Computed values

We ran r²SCAN+rVV10 on an N atom (in C8H17CoN2; bonded to 2 C and Co; accepting an H bond from O; one of 2 alike) of the adsorbed product of the step O-H* + Co(iPr-amd)2 → O-Co(iPr-amd)* + HiPr-amd (iPr-amd = N,N'-diisopropylacetamidinato) on (101) surface of α-cristobalite SiO₂ with a single-silanol density of 4.9 nm⁻² (adsorption density 0.61 nm⁻²) (remark: the product may have lower forms) and found that its smallest bond length d(N–C) is 1.35 angstrom, its maximum N–C bond length is 1.46 angstrom, its N–Co bond length is 2.03 angstrom, its accepted H-bond length (H···acceptor, O donor) is 1.91 angstrom and its z coordinate relative to the highest non-hydrogen atom of the slab without adsorbate is 1.9 angstrom.